When Pca2₁ ZrO$_{2}$ with 6.25% Ga on cation sites, compensated by vacancies on 1.56% of O sites (epitaxially strained to the (111) plane of the polar phase at +2% biaxial strain, in its own lowest-energy orientation, single Zr$_{30}$Ga$_{2}$O$_{63}$ SQS) is calculated with HSE06 on r²SCAN+rVV10 geometries (remark: not checked against measurements), the energy relative to the polar Pca21 film is 0.0 meV per formula unit.

We ran HSE06 on an O vacancy with added H and F near the interface of nitrided SiO2 on the polar faces of 4H-SiC (depth 0.9 Å in the nitrided amorphous SiO$_{2}$ from interface 1 with the Si-face (0001) 4H-SiC) (remark: one site in one model; one charge is only metastable; this method missed its lab check) and found that its transition level above valence band of 4H-SiC (+1/0) is -0.38 eV.

When a pair made of a titanium-on-hafnium substitution and a lutetium-on-hafnium substitution in m-HfO$_{2}$ (defect charge 0, electron spin 1/2, point symmetry ~C1) is calculated with PBEsol on HSE06 geometries, the net spin on all the Hf atoms is -0.04 electrons, the net spin on all the Lu atoms is 0.00 electrons, the net spin on all the O atoms is 1.06 electrons and the net spin on all the Ti atoms is -0.03 electrons.

When an O atom (neighbours Ga at 1.80 Å (which has 4 O), Ga at 1.83 Å (4 O); 2.47 Å from the defect) at interstitial H (charge -1; as H on metal; nearest metals Ga at 1.6 Å, Ga at 1.6 Å, Ga at 2.9 Å, Ga at 3.0 Å and Ga at 3.3 Å) in amorphous ternary oxide containing gallium and zinc in a mole ratio of 5 to 1 is calculated with r2SCAN (remark: such values missed their lab check; a learned potential made the glass; usually not the lowest form at this charge; the sign means little, as η is near 1), the quadrupole coupling C_Q of ¹⁷O is 4.96 MHz and the field-gradient asymmetry η is 1.

We ran PBEsol on HSE06 geometries on F on O's site next to Ga on Al's site in alpha-Al2O3 (R-3c) (charge 0, spin 1/2, about C1 symmetry, nucleus: F with 3 Al at 1.80 to 2.10 Å, part of the defect, 2.29 Å from the atom with the most spin) (remark: this charge is never the stable one) and found that its net spin on the atom (in its Voronoi cell) is 0.107 electrons.

When a P atom (bonded to 1 P at 2.36 Å and 3 In at 2.46 to 2.57 Å; bonded to the added P; 2.2 Å into the InP from the interface) at P on In's site (charge 0; 0.4 Å into the InP from the interface) in a stack of Al$_{2}$O$_{3}$ on indium-terminated (001) InP is calculated with HSE06 (remark: one small model of the interface; this charge may be bound only by the small cell), the intrinsic-atomic-orbital (IAO) charge of P (ground state) is -0.28 e.

When the NbOI$_{2}$-type TaOBr$_{2}$ monolayer (structural relaxation initialized in a polar state) is calculated with PBEsol (remark: not checked against measurements; it has no polar well), the lattice constant along the metal-oxygen chain axis is 3.844 Å, the lattice constant along the halogen-bridged axis is 6.914 Å, the thickness between its outer atomic planes is 4.20 Å and the metal dimerization (long minus short metal-metal distance across the halogen bridges) is 0.988 Å.

We ran PBE0-D3(BJ)//ωB97X-D3(BJ) on AlF$_{3}$ + GeH$_{2}$ → Al(GeH$_{2}$F)F$_{2}$ (insertion, gas phase) (remark: the same calculation in ωB97M-V missed its lab check on activation energies) and found that its transition-state enthalpy at 298 K (relative to the separated reactants, singlet path, step 2 of 2) is -66.4 kJ/mol.